Compound, Symmetry, Case, Functional, Result
Mn2FeAl5, Amm2, -, AM05, DOS within ~0.4 eV of EF 0.649 states/eV per atom; spin polarisation in the vicinity of the Fermi level -27.71 %; maximum spin magnetic moment on a single atom 2.236 μ_B
TiSnSSe3, "Cm, #8", -1% biaxial strain in the (100) plane, HSE06+D3(BJ), DOS within ~0.2 eV of EF 0.133 states/eV per atom
Sr4Bi3SbO14, C2/m, -, DFT (PBEsol), atomic volume 14.8 Å³/atom
BaLuP2O8, "P-3m1, #164", +1% biaxial strain in the (0001) plane, r²SCAN+D4, DOS within ~0.4 eV of EF 0.790 states/eV per atom; energy difference ΔE with respect to the unstrained lattice 1.554 meV/atom; mean in-plane stress σ∥ (positive = tensile) 1.542 GPa
Co2CuAl3, "P4/mmm, #123", -, DFT (PBEsol), calculated band gap 0.00 eV
H3GaNF3, Aem2, +1.5% biaxial strain in the (010) plane, HSE06@PBE, calculated min. direct gap 7.608 eV
WFeIr2, "P4/mmm, #123", -, r2SCAN meta-GGA, ΘD (elastic) 470.8 K
MgIrRhAl, "F-43m, #216", +1% biaxial strain in the (001) plane, r2SCAN meta-GGA, crystal density 10.26 g/cc; ⟨dNN⟩ 2.631 Å; minimum first-shell distance around Rh 2.631 Å; longest Rh–neighbour distance in the first coordination sphere 2.631 Å; relative change in the (001) interplanar spacing -0.688 %
Mo2Ta2S3Te5, P3m1, -, rVV10, calculated band gap 0.00 eV
CuAl8, I4/mmm, +2% biaxial strain in the (001) plane, mTASK, DOS within ~0.2 eV of EF 0.279 states/eV per atom
ordered Hf0.5Ti0.5Pd2, "P4_2/mmc, #131", -, r2SCAN meta-GGA, DOS within ~0.4 eV of EF 0.558 states/eV per atom; relative energy E_rel (reference: Cmmm ordering) -5.862 meV/atom
Fe3GaN, Cmcm, -, r2SCAN meta-GGA, longest Ga–neighbour distance in the first coordination sphere 2.814 Å